DFT results

compound & space group & system & functional & result & measured \\
\hline
hexagonal zinc selenide & - & - & HSE06 & theoretical smallest direct band-gap energy E_g,dir 2.46 eV & band gap 2.8 eV (wurtzite) \\
AlV & Cmmm, orthorhombic & - & r²SCAN & density 4.45 g/cm^3; cohesive energy per atom 4.44 eV/atom; density of states at the Fermi energy 0.37 per eV per atom & - \\
HfPtAl & P-62c & - & r²SCAN & shear modulus 64 GPa; modulus of elasticity 170 GPa & - \\
AcC2 & I4/mmm & - & r2SCAN+rVV10 & density 7.39 g/cm^3; decomposition energy (negative if stable) 11 meV atom⁻¹; cohesive energy per atom 6.68 eV/atom; density of states at the Fermi energy 0.32 per eV per atom & - \\
hawleyite (cadmium sulfide) & - & - & r²SCAN & density 4.73 g/cm^3; decomposition energy (negative if stable) -414 meV atom⁻¹; cohesive energy per atom 2.81 eV/atom & density 4.82 g/cm³ (cubic); CdS (P63mc): cohesive energy 2.84 eV per atom (heats of formation) \\
LiSiF₅ & P1̄, triclinic & neutral Si vacancy (V_Si) & r2SCAN+rVV10 & ΔM_tot per vacancy 0.00 Bohr magnetons & - \\
ZnAg₃Ca₂ & Cm, monoclinic & - & revTPSS & magnetization M 0.00 μB per atom & - \\
Mg4ZnSe5 & R3m & neutral Mg vacancy & r²SCAN & ΔM_tot per vacancy 0.00 Bohr magnetons & - \\
AgAl16Ti7O40 & Fmm2 & - & r²SCAN & formation energy per atom -3.11 eV/atom & - \\
double perovskite MgBa₂TeO₆ & - & - & r2SCAN+U, scaled to measurement & Mn²⁺ luminescence energy from r2SCAN+U 2.22 eV & - \\
Al₆Re & Cmcm, orthorhombic & - & r2SCAN, from the Fermi surface & average unscreened plasma frequency 3.20 eV & - \\
K2NiF4-type dicalcium silicate & - & - & an optimally tuned hybrid (PBE-based) & offset of the lowest direct gap above the band gap, calculated with the optimally tuned hybrid 0.83 eV; tuned short-range exact-exchange admixture 30.7 %; Wannier function spread (tuning orbital) 1.03 Å² & - \\
PtNb₂Te₆ & C2/m, monoclinic & - & vdW-DF-cx & formation energy per atom -0.39 eV/atom & - \\
Bi₁₆MnMg₇Ca₁₆ & P1, triclinic & - & r2SCAN+rVV10 & formation energy per atom -0.88 eV/atom & - \\
MoCu₂O₄ & P1̄, triclinic & - & r²SCAN & density 5.50 g/cm^3; decomposition energy (negative if stable) 27 meV atom⁻¹; cohesive energy per atom 4.93 eV/atom & - \\
AlGa₇Gd₂₄O₄₈ & Cm, monoclinic & - & HSE06 & theoretical E_gap with SO coupling 5.33 eV & - \\
La2SbH3 & C2/m & - & HSEsol & theoretical bandgap 1.04 eV & - \\
Bi₂SbTe₃ & P3̄m1, trigonal & neutral Te vacancy (V_Te), μ_Te at the Te-rich limit & r2SCAN+rVV10 & E_f 1.77 eV & - \\
Y4Fe3Al16 & P4/mmm & - & r²SCAN & atomic volume 17.8 Å3/atom & - \\
CuTi₂N & P6₃/mmc, hexagonal & (101̄2) facet & r²SCAN & work function Φ 3.47 eV & - \\
Zr2CN & R-3m & - & r²SCAN & compression modulus 244 GPa & - \\
Y12Si5S28 & P3 & neutral S vacancy & r²SCAN & ΔM_tot per vacancy 0.00 Bohr magnetons & - \\
half-Heusler SnAuSc & F4̄3m, cubic & - & HSE06 & formation energy per atom -0.83 eV/atom & - \\
BaAg2SiS4 & I-42m & (100) surface & r²SCAN & surface formation energy 0.38 J/m^2 & - \\